DFT results

SnLi$_{2}$MgSSe$_{3}$ in No. 8 was studied in HSE06, where its calculated smallest direct gap equals 2.586 eV.
TiAg$_{3}$NaSe$_{4}$ in No. 215 was studied in MS1, where its calculated smallest direct gap equals 1.888 eV.